DFT results

loss of one H atom from adsorbed CHCCHCHO to the Rh(100) surface, leaving CHCCHCO* and H* | harmonic transition-state theory on r2SCAN+rVV10//rev-vdW-DF2 (remark: the same calculation in rev-vdW-DF2 missed its lab check on barriers) | log10 of the forward rate constant in s⁻¹ (200 °C) 7.2 | log10 of the forward rate constant in s⁻¹ (300 °C) 8.3 | log10 of the forward rate constant in s⁻¹ (400 °C) 9.2 | log10 of the backward rate constant in s⁻¹ (300 °C, per site at unit coverages) 6.4